DFT results

At the DFT (r2SCAN) level, an O atom (bonded to 1 Ga and 3 Zn; 3.20 Å from the defect) at an O vacancy holding one H (charge -1; as H on metal; the missing O was bonded to 1 In, 1 Ga and 2 Zn; nearest metals Zn at 1.9 Å, Zn at 2.1 Å, In at 2.7 Å, Ga at 2.7 Å and Zn at 3.1 Å) in amorphous InGaZnO4 (remark: such values missed their lab check; a learned potential made the glass; metals trap two of the electrons, and in HSE06 such forms are almost never as stable as charge +1) shows a quadrupole coupling C_Q of ¹⁷O of -3.98 MHz and a field-gradient asymmetry η of 0.80.